harmonic transition-state theory on r2SCAN+rVV10//rev-vdW-DF2 run on reaction Sc(N(CH3)2)3* → Sc(N(CH3)2)2* + N(CH3)2* on Al/Sc-terminated Al3Sc(111) precovered with 10.3 H per nm², 2.03 nm² cell (remark: the same calculation in rev-vdW-DF2 missed its lab check on clean surfaces' barriers; the surface itself rearranges; may be too fast, as any rise to the separated fragments isn't counted) finished: log10 of the forward rate constant in s⁻¹ at 200 °C = 1.7, log10 of the forward rate constant in s⁻¹ at 300 °C = 3.5, log10 of the forward rate constant in s⁻¹ at 400 °C = 4.8
r2SCAN+rVV10 run on a bilayer of SnSSe (Se-Sn-S from the bottom) on HfSe2 in AbC BaC stacking, sites lettered from the bottom, anions in capitals, strained to a common lattice (remark: not checked against measurements) finished: Γ-point valence band edge referenced to the upper vacuum level = -6.231 eV, share of the VBM partial charge density in layer 1 from the bottom = 99 %, share of the VBM partial charge density in layer 2 from the bottom = 1 %, E_CBM at M w.r.t. the vacuum above the top surface = -5.471 eV, contribution of layer 1 from the bottom to the conduction band minimum = 44 %, contribution of layer 2 from the bottom to the conduction band minimum = 56 %
rev-vdW-DF2 run on unmodified titanium (0001), ordered monolayer of the phosphonic acid C12H27O3P (R-PO(OH)2 → RPO3H* + ½ H2, R = dodecyl), 3.37 molecules per nm², 1 per cell (remark: this kind of calculation missed its lab check; r2SCAN+rVV10's magnetism here may be an artefact; such tilts were far too large; without spin, though the layer may be magnetic) finished: tail tilt angle θ from the surface normal = 52 deg
PBEsol on r2SCAN geometries run on AlTa2C in P6_3/mmc, Zr_{Al} defect (remark: not checked against measurements) finished: Zr impurity formation energy, referenced to bulk Zr and bulk Al = 0.85 eV
DFT-r2SCAN run on a-InGaZnO4 obtained at a quenching rate of 3 K ps⁻¹, O atom (bonded to 1 In, 1 Ga and 2 Zn; 2.79 Å from the defect) at an O vacancy holding one H (charge -1; as H on metal; the missing O was bonded to 2 Ga and 2 Zn; nearest metals Ga at 1.6 Å, Zn at 1.7 Å, Zn at 2.0 Å, Ga at 2.5 Å and Zn at 3.4 Å) (remark: not checked against measurements; a learned potential made the glass; it may ionize in a larger cell; metals trap two of the electrons, and in HSE06 such forms are almost never as stable as charge +1; without the cell's charged background, about 0.2 eV higher per unit of positive charge; with the core hole its sign may differ) finished: initial-state O 1s core-level binding energy shift relative to the O average in the defect-free film = -0.16 eV, initial-state contribution to the O 1s binding energy shift, referenced to the same atom with no defect present = -0.04 eV
rev-vdW-DF2//r2SCAN+rVV10 run on bare germanium (001) wafer surface, 2×1 reconstructed, reaction AlCl3(g) → AlCl2* + Cl* (dissociative adsorption; the two halves go to the two atoms of one dimer) at whichever two nearby dimer atoms give the lowest path (bare Ge and bare Ge), 2.56 nm² cell (remark: r2SCAN+rVV10 missed its lab check on barriers; the saddle may be that of another motion) finished: activation barrier relative to the adsorbed state = 0.52 eV, TS energy vs. separated reactants = -1.01 eV, E_a,rev = 0.03 eV, overall energy barrier (largest rise from any state to a later one) = 0.52 eV
DD-PBE0 on HSE06 geometries run on wurtzite ZnO in P63mc, Li on Zn's site next to a vacancy of Zn, charge -1, spin 1, about C1 symmetry, nucleus: Zn with 4 O at 1.93 to 2.01 Å, 3.97 Å from the atom with the most spin (remark: the isotropic part lacks core polarization) finished: ⁶⁷Zn isotropic hyperfine interaction A_iso = -8.97 MHz, axial hyperfine parameter b(⁶⁷Zn) (where A∥ = a + 2b) = 1.11 MHz
DFT-r2SCAN run on HZO in Pc, (C_{O} + Mg_{Hf}) complex, an ordered alloy, in its lowest form at each charge (remark: not checked against measurements) finished: E(-/2-) - E_VBM = 2.94 eV, rate of change with pressure of E_T − E_V for the (-1/-2) level = 9 meV/GPa, pressure derivative of the (-1/-2) level depth below the conduction-band minimum = 4 meV/GPa
DFT-HSE06 run on monoclinic hafnium dioxide in P2_1/c, Os_{Hf} defect, charge +2, spin 1, about C1 symmetry, nucleus: O with 1 Os at 1.93 Å and 2 Hf at 2.17 to 2.19 Å, 1.93 Å from the atom with the most spin finished: p-projected spin magnetization within the atom's PAW sphere = 0.133 electrons
TASK on r2SCAN geometries run on β-Ga2O3 (C2/m) with substitutional Pb_Ga at a concentration of 1.6×10²¹ cm⁻³ (4.17% of Ga sites), r2SCAN cell dimensions of the dopant-free crystal, periodic neutral dopants on 6-coordinate sites with O ligands, local point group m, spin-orbit effects excluded (remark: not checked against measurements; another form is close in energy, and other methods may prefer it) finished: computed mean energy of the minority-spin Pb s level in the gap (above the valence band edge) = 3.26 eV, computed bottom of the minority-spin Pb s level in the gap (above the valence band edge) = 3.02 eV, computed top of the minority-spin Pb s level in the gap (above the valence band edge) = 3.34 eV, filling of the minority-spin Pb s level in the gap = 0.0 %, share on Pb of the minority-spin Pb s level in the gap = 40 %
DFT-PBEsol run on α-cristobalite SiO2(101) surface with 4.9 single silanol groups per nm², band of the bend of OH bonded to Si (mixed with the Si-O stretch of OH bonded to Si; motion of the slab's own bonds; 2 modes per cell) at the reacting site before the step O-HfI3* + H → O-HfI2* + HI (earlier: HfI4 binds at O-H and loses I as HI), 1.6 nm² cell (remark: such values missed their lab check in r2SCAN+rVV10; less sure, as it couples to atoms that were held) finished: intensity-weighted ⟨ν̃_harm⟩ = 860 cm-1
DFT-r2SCAN run on (Zn, Ti)-codoped w-Al0.67Sc0.33N with Zn on 8.33% and Ti on 8.33% of cation sites, stress-free, one quasi-random Al24Sc16Ti4Zn4N48 cell, uniform polarization reversal through the layered hexagonal structure (remark: the same calculation in r2SCAN+rVV10 missed its lab check; real films switch at far lower fields) finished: intrinsic coercive field for forward switching, from the steepest slope of the energy path = 8.2 MV/cm, intrinsic coercive field for backward switching, from the steepest slope of the energy path = 7.3 MV/cm